| compound | case | method | remark | result |
|---|---|---|---|---|
| α-cristobalite SiO2(101) with single silanols (one OH per surface Si) at 4.9 per nm² | reaction O-SiH3* + NH3 → O-SiH2(NH2)* + H2 (co-reactant's ligand exchange; following O-H* + SiH3(NiPr2) → O-SiH3* + HNiPr2; the grafted Si is bonded to one O of the surface), 1.63 nm² supercell | transition-state theory on RPBE//r²SCAN+rVV10 | r2SCAN+rVV10 missed its lab check on barriers; a higher saddle may lie on the way | base-10 logarithm of the rate constant (s⁻¹) at 300 °C, with the adsorbed state as the initial state -1.8; base-10 logarithm of the rate constant (s⁻¹) at 400 °C, with the adsorbed state as the initial state 0.0 |
| otherwise clean Si(001)-2×1, strained by −3.0% in its plane | reaction PH2* → PH* + H* (decomposition of an adsorbed fragment; the group's H moves to a surface Si atom that is two bonds from its site, and its P atom bonds to a surface Si atom that is two bonds from its site) at the two atoms of one dimer (Si-PH2 and Si-H), 2.22 nm² cell | transition-state theory on RPBE//r²SCAN+rVV10 | r2SCAN+rVV10 missed its lab check on barriers; a bare dimer is flat rather than buckled in some state | decadic logarithm of the kinetic constant for passing over the barrier, k in s⁻¹, at 400 °C 5.6; decadic logarithm of the kinetic constant for passing over the barrier, k in s⁻¹, at 600 °C 7.2; decadic logarithm of the kinetic constant for passing over the barrier, k in s⁻¹, at 800 °C 8.3; decadic logarithm of the kinetic constant for passing over the barrier, k in s⁻¹, at 1000 °C 9.0 |
| otherwise adsorbate-free Si0.5Ge0.5(001) 2×1 surface, epitaxially strained to Si (−2.0%) | reaction SiH2Cl* → SiH2* + Cl* (decomposition of an adsorbed fragment; the group's Cl moves to a surface Si atom that is three or more bonds from its site, and its Si atom bonds to a surface Ge atom that is two bonds from its site) at the two atoms of one dimer (Si-SiH2Cl and Si-Cl), 2.36 nm² supercell | transition-state theory on r²SCAN+rVV10 | this method missed its lab check on barriers; a state with two lone dangling bonds may have a lower, spin-polarized form; one random arrangement of the alloy; the reference surface relaxed to a lower form | decadic logarithm of the kinetic constant for passing over the barrier, k in s⁻¹, at 400 °C 5.6; decadic logarithm of the kinetic constant for passing over the barrier, k in s⁻¹, at 600 °C 7.1; decadic logarithm of the kinetic constant for passing over the barrier, k in s⁻¹, at 800 °C 8.0; decadic logarithm of the kinetic constant for passing over the barrier, k in s⁻¹, at 1000 °C 8.6 |
| Ge(100)-(2×1), with one OH and one H on each dimer, and every OH on the same side of the row | reaction O-H* + MoO2Cl2 → O-MoO2Cl* + HCl (first ligand exchange), 1.28 nm² cell | transition-state theory on HSE06-D3(BJ)//r²SCAN+rVV10 with a ωB97M-V cluster correction | r2SCAN+rVV10 missed its lab check on barriers | base-10 logarithm of the rate constant (s⁻¹) at 100 °C, with the adsorbed state as the initial state 4.7; base-10 logarithm of the rate constant (s⁻¹) at 200 °C, with the adsorbed state as the initial state 6.4; base-10 logarithm of the rate constant (s⁻¹) at 300 °C, with the adsorbed state as the initial state 7.5; base-10 logarithm of the rate constant (s⁻¹) at 400 °C, with the adsorbed state as the initial state 8.3 |